DFT results

Sn5As6 (No. 166), start: r²SCAN; G0W0@r2SCAN; G0W0 quasiparticle lifetime of electrons 2 eV above the Fermi level: 14.1 fs; electron λ_inel (2 eV, G₀W₀): 10.8 nm; quasihole lifetime at 2 eV from one-shot GW: 8.6 fs; G0W0 hole inelastic mean free path at 2 eV: 6.0 nm; electron λ_inel (5 eV, G₀W₀): 2.2 nm
GaGe (No. 164); G0W0@r2SCAN; G0W0 quasiparticle lifetime of electrons 2 eV above the Fermi level: 5.6 fs; electron λ_inel (2 eV, G₀W₀): 4.7 nm; electron λ_inel (5 eV, G₀W₀): 2.0 nm; quasihole lifetime at 2 eV from one-shot GW: 6.2 fs; G0W0 hole inelastic mean free path at 2 eV: 4.8 nm
ScBiSe (No. 129); G0W0@r2SCAN; G0W0 quasiparticle lifetime of electrons 2 eV above the Fermi level: 2.2 fs; electron λ_inel (2 eV, G₀W₀): 0.6 nm; electron λ_inel (5 eV, G₀W₀): 0.7 nm; quasihole lifetime at 2 eV from one-shot GW: 8.8 fs; G0W0 hole inelastic mean free path at 2 eV: 4.9 nm
HgBS (P-3m1); G0W0@r2SCAN; G0W0 quasiparticle lifetime of electrons 2 eV above the Fermi level: 30.9 fs; electron λ_inel (2 eV, G₀W₀): 21.5 nm; electron λ_inel (5 eV, G₀W₀): 3.7 nm; quasihole lifetime at 2 eV from one-shot GW: 14.8 fs; G0W0 hole inelastic mean free path at 2 eV: 13.9 nm
TaNbC2 (P4/mmm); G0W0@r2SCAN; G0W0 quasiparticle lifetime of electrons 2 eV above the Fermi level: 9.1 fs; electron λ_inel (2 eV, G₀W₀): 5.4 nm; electron λ_inel (5 eV, G₀W₀): 2.2 nm; quasihole lifetime at 2 eV from one-shot GW: 13.3 fs; G0W0 hole inelastic mean free path at 2 eV: 8.8 nm
HfScN2 (No. 166); G0W0@r2SCAN; G0W0 quasiparticle lifetime of electrons 2 eV above the Fermi level: 6.8 fs; electron λ_inel (2 eV, G₀W₀): 5.7 nm; electron λ_inel (5 eV, G₀W₀): 0.6 nm; quasihole lifetime at 2 eV from one-shot GW: 5.5 fs; G0W0 hole inelastic mean free path at 2 eV: 4.3 nm
AuCu2 (No. 65); G0W0@r2SCAN; G0W0 quasiparticle lifetime of electrons 2 eV above the Fermi level: 14.3 fs; electron λ_inel (2 eV, G₀W₀): 19.2 nm; electron λ_inel (5 eV, G₀W₀): 3.7 nm; quasihole lifetime at 2 eV from one-shot GW: 21.3 fs; G0W0 hole inelastic mean free path at 2 eV: 3.6 nm
TaAu2 (Cmcm), start: r²SCAN; G0W0@r2SCAN; G0W0 quasiparticle lifetime of electrons 2 eV above the Fermi level: 3.9 fs; electron λ_inel (2 eV, G₀W₀): 1.7 nm; quasihole lifetime at 2 eV from one-shot GW: 5.8 fs; G0W0 hole inelastic mean free path at 2 eV: 2.5 nm; electron λ_inel (5 eV, G₀W₀): 0.7 nm
CdTaS2 (P63/mmc), start: r²SCAN; G0W0@r2SCAN; G0W0 quasiparticle lifetime of electrons 2 eV above the Fermi level: 7.5 fs; electron λ_inel (2 eV, G₀W₀): 4.9 nm; quasihole lifetime at 2 eV from one-shot GW: 6.5 fs; G0W0 hole inelastic mean free path at 2 eV: 2.2 nm; electron λ_inel (5 eV, G₀W₀): 0.7 nm
AuGe5Te4 (R-3m), start: r²SCAN; G0W0@r2SCAN; G0W0 quasiparticle lifetime of electrons 2 eV above the Fermi level: 11.7 fs; electron λ_inel (2 eV, G₀W₀): 10.7 nm; quasihole lifetime at 2 eV from one-shot GW: 8.9 fs; G0W0 hole inelastic mean free path at 2 eV: 6.2 nm; electron λ_inel (5 eV, G₀W₀): 1.8 nm
In3Se4 (No. 166), start: r²SCAN; G0W0@r2SCAN; G0W0 quasiparticle lifetime of electrons 2 eV above the Fermi level: 4.4 fs; electron λ_inel (2 eV, G₀W₀): 1.8 nm; quasihole lifetime at 2 eV from one-shot GW: 13.3 fs; G0W0 hole inelastic mean free path at 2 eV: 5.4 nm; electron λ_inel (5 eV, G₀W₀): 1.2 nm
BeThB3 (No. 127), start: r²SCAN; G0W0@r2SCAN; G0W0 quasiparticle lifetime of electrons 2 eV above the Fermi level: 10.7 fs; electron λ_inel (2 eV, G₀W₀): 3.4 nm; quasihole lifetime at 2 eV from one-shot GW: 5.9 fs; G0W0 hole inelastic mean free path at 2 eV: 2.1 nm; electron λ_inel (5 eV, G₀W₀): 0.6 nm
Sn2Mg2Ca (No. 164); G0W0@r2SCAN; G0W0 quasiparticle lifetime of electrons 2 eV above the Fermi level: 9.0 fs; electron λ_inel (2 eV, G₀W₀): 5.8 nm; electron λ_inel (5 eV, G₀W₀): 1.0 nm; quasihole lifetime at 2 eV from one-shot GW: 1.9 fs; G0W0 hole inelastic mean free path at 2 eV: 1.2 nm
TaAlB4 (P6/mmm); G0W0@r2SCAN; G0W0 quasiparticle lifetime of electrons 2 eV above the Fermi level: 15.7 fs; electron λ_inel (2 eV, G₀W₀): 9.0 nm; electron λ_inel (5 eV, G₀W₀): 2.2 nm; quasihole lifetime at 2 eV from one-shot GW: 15.3 fs; G0W0 hole inelastic mean free path at 2 eV: 10.9 nm
CdHgAu (No. 156); G0W0@r2SCAN; G0W0 quasiparticle lifetime of electrons 2 eV above the Fermi level: 14.6 fs; electron λ_inel (2 eV, G₀W₀): 17.7 nm; electron λ_inel (5 eV, G₀W₀): 4.7 nm; quasihole lifetime at 2 eV from one-shot GW: 11.3 fs; G0W0 hole inelastic mean free path at 2 eV: 12.1 nm
Al2ZnHf (No. 123); G0W0@r2SCAN; G0W0 quasiparticle lifetime of electrons 2 eV above the Fermi level: 12.7 fs; electron λ_inel (2 eV, G₀W₀): 7.6 nm; electron λ_inel (5 eV, G₀W₀): 1.6 nm; quasihole lifetime at 2 eV from one-shot GW: 14.3 fs; G0W0 hole inelastic mean free path at 2 eV: 9.2 nm
TaS3 (tantalum trisulfide) (No. 11), start: r²SCAN; G0W0@r2SCAN; G0W0 quasiparticle lifetime of electrons 2 eV above the Fermi level: 4.7 fs; electron λ_inel (2 eV, G₀W₀): 1.5 nm; quasihole lifetime at 2 eV from one-shot GW: 12.0 fs; G0W0 hole inelastic mean free path at 2 eV: 4.6 nm; electron λ_inel (5 eV, G₀W₀): 0.8 nm
Cu4Si (No. 87); G0W0@r2SCAN; G0W0 quasiparticle lifetime of electrons 2 eV above the Fermi level: 16.7 fs; electron λ_inel (2 eV, G₀W₀): 14.9 nm; electron λ_inel (5 eV, G₀W₀): 3.5 nm; quasihole lifetime at 2 eV from one-shot GW: 22.0 fs; G0W0 hole inelastic mean free path at 2 eV: 6.2 nm
SnCu4 (No. 166), start: r²SCAN; G0W0@r2SCAN; G0W0 quasiparticle lifetime of electrons 2 eV above the Fermi level: 24.2 fs; electron λ_inel (2 eV, G₀W₀): 20.9 nm; quasihole lifetime at 2 eV from one-shot GW: 26.3 fs; G0W0 hole inelastic mean free path at 2 eV: 7.1 nm; electron λ_inel (5 eV, G₀W₀): 4.7 nm
Sn5Te6 (No. 166), start: r²SCAN; G0W0@r2SCAN; G0W0 quasiparticle lifetime of electrons 2 eV above the Fermi level: 12.9 fs; electron λ_inel (2 eV, G₀W₀): 4.7 nm; quasihole lifetime at 2 eV from one-shot GW: 4.7 fs; G0W0 hole inelastic mean free path at 2 eV: 2.5 nm; electron λ_inel (5 eV, G₀W₀): 1.5 nm
Ga2Zn3Cu (No. 123); G0W0@r2SCAN; G0W0 quasiparticle lifetime of electrons 2 eV above the Fermi level: 17.9 fs; electron λ_inel (2 eV, G₀W₀): 25.5 nm; electron λ_inel (5 eV, G₀W₀): 5.0 nm; quasihole lifetime at 2 eV from one-shot GW: 16.3 fs; G0W0 hole inelastic mean free path at 2 eV: 15.4 nm
MoYN2 (No. 62); G0W0@r2SCAN; G0W0 quasiparticle lifetime of electrons 2 eV above the Fermi level: 8.4 fs; electron λ_inel (2 eV, G₀W₀): 2.1 nm; electron λ_inel (5 eV, G₀W₀): 0.9 nm; quasihole lifetime at 2 eV from one-shot GW: 6.6 fs; G0W0 hole inelastic mean free path at 2 eV: 1.9 nm
1T-platinum ditelluride; G0W0@r2SCAN; G0W0 quasiparticle lifetime of electrons 2 eV above the Fermi level: 5.2 fs; electron λ_inel (2 eV, G₀W₀): 3.7 nm; electron λ_inel (5 eV, G₀W₀): 2.2 nm; quasihole lifetime at 2 eV from one-shot GW: 10.7 fs; G0W0 hole inelastic mean free path at 2 eV: 7.5 nm
Y3Se4 (No. 12), start: r²SCAN; G0W0@r2SCAN; G0W0 quasiparticle lifetime of electrons 2 eV above the Fermi level: 3.2 fs; electron λ_inel (2 eV, G₀W₀): 1.2 nm; electron λ_inel (5 eV, G₀W₀): 0.7 nm